DFT results

LDA gives rocksalt MgO with 1 Mg replaced by Be in a supercell of 16 formula units ((001) film at +1% biaxial strain, space group Cm, pseudocubic axes a ≤ b, single domain at 0 K and fixed strain) (remark: the same calculation in r2SCAN+rVV10 missed its lab check; r2SCAN+rVV10 misses the rise in permittivity seen in real (Be,Mg)O films) a mean static permittivity of 10.2, a static permittivity normal to the film of 9.29, a static permittivity along a of 10.7, a static permittivity along b of 10.7 and a static permittivity along c of 9.29.
HSE06 on r2SCAN geometries gives an In atom (neighbours O at 2.06, 2.07, 2.10 and 2.13 Å; nearest metal Ga at 3.27 Å; 4.16 Å from the defect) at an O vacancy (charge +1; the missing O was bonded to 1 In, 1 Ga and 1 Zn; nearest metals In at 2.0 Å, Ga at 2.1 Å, Zn at 2.2 Å, Ga at 3.3 Å and Ga at 3.7 Å) in amorphous mixed oxide of indium, gallium and zinc in the atomic proportions 1:4:1 (remark: not checked against measurements; a learned potential made the glass; this method's Ga and In couplings were 30 to 70% too small in two measured radicals; the isotropic part lacks core polarization; this form is never the stable one in HSE06) an isotropic ¹¹⁵In hyperfine coupling of 26.4 MHz, a principal ¹¹⁵In hyperfine value (smallest in size) of 26.0 MHz, a principal ¹¹⁵In hyperfine value (middle in size) of 26.1 MHz and a principal ¹¹⁵In hyperfine value (largest in size) of 27.1 MHz.
rev-vdW-DF2 predicts that CCH2CH2CCCH2CHC adsorbed on the Ir (211) facet has a shortest bond from adsorbate C to surface Ir of 1.90 Å and a longest C-C bond length within the adsorbate of 1.56 Å.
optB88-vdW//rev-vdW-DF2 predicts that Cl2* → 2 Cl* on Si-terminated IrSi(011) (b < a < c setting) (remark: the same calculation in rev-vdW-DF2 missed its lab check; no saddle, as the path falls straight to the products; a reactant or product has no intact minimum) has an energy of the proposed path's top relative to the gas-phase reactant of -1.26 eV.